Simulation summary

## TaNF (space group C2/m, #12)
DFT (r2SCAN) results
ρ: 8.69 g/cm3
decomposition energy (negative if stable): 61 meV/atom
atomisation energy per atom: 6.66 eV atom⁻¹

## LiV2Br2Cl4 (space group Pnn2)
DFT (r2SCAN) results
ρ: 3.46 g/cm3
decomposition energy (negative if stable): 39 meV/atom
atomisation energy per atom: 3.67 eV atom⁻¹
density of states at the Fermi level: 0.35 per eV per atom

## KNiRuO4 (space group P21/m)
r2SCAN+U results
ρ: 4.47 g/cm3
decomposition energy (negative if stable): 19 meV/atom
density of states at the Fermi level: 0.06 per eV per atom

## Rb2HgNiCl6 (space group R-3m)
r2SCAN+rVV10 results
ρ: 4.09 g/cm3
decomposition energy (negative if stable): 41 meV/atom
atomisation energy per atom: 3.04 eV atom⁻¹

## SrCaBiS4 (space group P-1)
r2SCAN+rVV10 results
ρ: 4.41 g/cm3
atomisation energy per atom: 4.24 eV atom⁻¹

## GdYGa2Al2 (space group P-6m2, #187)
DFT (r2SCAN) results
ρ: 5.61 g/cm3
decomposition energy (negative if stable): 29 meV/atom
atomisation energy per atom: 4.14 eV atom⁻¹
density of states at the Fermi level: 0.39 per eV per atom

## SnP2Se6 (space group R3, #146)
optB86b-vdW results
ρ: 4.69 g/cm3
decomposition energy (negative if stable): 4 meV/atom

## Rb2NaScF6 (space group Fm-3m)
DFT (PBE) results
ρ: 3.50 g/cm3
decomposition energy (negative if stable): -33 meV/atom
atomisation energy per atom: 4.68 eV atom⁻¹

## Sr(OH)2·2H2O (space group Cm, #8)
r2SCAN+rVV10 results
ρ: 2.36 g/cm3
decomposition energy (negative if stable): 92 meV/atom
atomisation energy per atom: 3.91 eV atom⁻¹

## UZrO4 (space group P4/mmm, #123)
DFT (r2SCAN) results
ρ: 8.85 g/cm3
atomisation energy per atom: 7.36 eV atom⁻¹

## iron(III) arsenate (space group I4_1md, #109)
r2SCAN+U results
ρ: 5.47 g/cm3
measured: FeAsO4 (monoclinic, P21/c): density = 4.32 g/cm³ (single crystal, specific gravity)

## Lu3TaN4 (space group Pm-3m)
DFT (r2SCAN) results
ρ: 12.84 g/cm3
decomposition energy (negative if stable): 109 meV/atom
atomisation energy per atom: 6.80 eV atom⁻¹
density of states at the Fermi level: 0.19 per eV per atom

## Nb3Ru (space group Cmmm, #65)
DFT (r2SCAN) results
ρ: 9.33 g/cm3
decomposition energy (negative if stable): 156 meV/atom
atomisation energy per atom: 6.48 eV atom⁻¹
density of states at the Fermi level: 0.91 per eV per atom

## barium manganese trioxide (space group R-3m, #166)
DFT (r2SCAN) results
ρ: 6.34 g/cm3
atomisation energy per atom: 5.35 eV atom⁻¹
measured: BaMnO3 (β, hexagonal, P63/mmc): density = 6.11 g/cm³ (X-ray density)

## Ba3BS4Cl (space group I4/mcm, #140)
DFT (PBE) results
ρ: 4.28 g/cm3
decomposition energy (negative if stable): 72 meV/atom
atomisation energy per atom: 4.58 eV atom⁻¹

## Nb4Ru2C (space group P4/mmm, #123)
r2SCAN+rVV10 results
ρ: 9.26 g/cm3
atomisation energy per atom: 7.21 eV atom⁻¹
density of states at the Fermi level: 0.62 per eV per atom

## Nb2Mo3O14 (space group Cm, #8)
DFT (r2SCAN) results
ρ: 4.33 g/cm3
decomposition energy (negative if stable): 33 meV/atom
atomisation energy per atom: 6.00 eV atom⁻¹

## Mg2NbN3 (space group P-1, #2)
DFT (r2SCAN) results
ρ: 4.85 g/cm3
atomisation energy per atom: 5.26 eV atom⁻¹

## Ca3Co2Ni7 (space group R-3m, #166)
DFT (r2SCAN) results
ρ: 6.22 g/cm3
decomposition energy (negative if stable): 32 meV/atom
atomisation energy per atom: 4.09 eV atom⁻¹
density of states at the Fermi level: 0.52 per eV per atom

## Li2BeGeO4 (space group Pc, #7)
DFT (PBE) results
ρ: 3.43 g/cm3
decomposition energy (negative if stable): -24 meV/atom
atomisation energy per atom: 5.08 eV atom⁻¹

## dicesium selenide (space group P4_2/mnm, #136)
r2SCAN+rVV10 results
ρ: 3.24 g/cm3
atomisation energy per atom: 2.57 eV atom⁻¹
measured: Cs2Se (phase not stated): density = 4.39 g/cm³ (pycnometric), cohesive energy = 2.85 eV per atom (heats of formation)

## NaBe2F5 (space group P321)
r2SCAN+rVV10 results
ρ: 2.72 g/cm3
atomisation energy per atom: 5.03 eV atom⁻¹

## SrReO2F2 (space group Pc, #7)
DFT (r2SCAN) results
ρ: 6.91 g/cm3
decomposition energy (negative if stable): 357 meV/atom
atomisation energy per atom: 5.38 eV atom⁻¹

## CaIrSb (space group Pnma, #62)
DFT (r2SCAN) results
ρ: 9.07 g/cm3
atomisation energy per atom: 4.68 eV atom⁻¹
density of states at the Fermi level: 0.47 per eV per atom

## RbHg2 (space group P6_3/mmc, #194), spin-unpolarized
DFT (r2SCAN) results
ρ: 8.21 g/cm3
atomisation energy per atom: 0.81 eV atom⁻¹
density of states at the Fermi level: 0.47 per eV per atom
measured: RbHg2 (KHg2 type, Imma): density = 8.06 g/cm³

## CaPdF4 (space group I4/mcm)
DFT (r2SCAN) results
ρ: 4.59 g/cm3
decomposition energy (negative if stable): 8 meV/atom
atomisation energy per atom: 4.44 eV atom⁻¹
measured: density = 4.59 g/cm³ (KBrF4 type, pycnometry)

## Mn4CN2 (space group P4/mmm, #123)
DFT (r2SCAN) results
ρ: 6.22 g/cm3
decomposition energy (negative if stable): 77 meV/atom
atomisation energy per atom: 4.66 eV atom⁻¹
density of states at the Fermi level: 0.40 per eV per atom

## CsFeWCl7 (space group P4_2/mmc, #131)
r2SCAN+rVV10 results
ρ: 4.10 g/cm3
decomposition energy (negative if stable): 37 meV/atom
atomisation energy per atom: 3.72 eV atom⁻¹

## La4As3 (space group R-3m)
DFT (PBE) results
ρ: 5.71 g/cm3
decomposition energy (negative if stable): 54 meV/atom
atomisation energy per atom: 4.98 eV atom⁻¹
density of states at the Fermi level: 0.38 per eV per atom

## Zr6IrPb (space group Pm-3, #200)
DFT (r2SCAN) results
ρ: 9.26 g/cm3
decomposition energy (negative if stable): 69 meV/atom
atomisation energy per atom: 5.85 eV atom⁻¹
density of states at the Fermi level: 1.16 per eV per atom

## LiSrAs (space group Pnma)
DFT (r2SCAN) results
ρ: 4.04 g/cm3
decomposition energy (negative if stable): -62 meV/atom
atomisation energy per atom: 3.29 eV atom⁻¹

## NbNi3 (space group Pmmn, #59)
DFT (r2SCAN) results
ρ: 9.28 g/cm3
atomisation energy per atom: 5.38 eV atom⁻¹
density of states at the Fermi level: 0.631 per eV per atom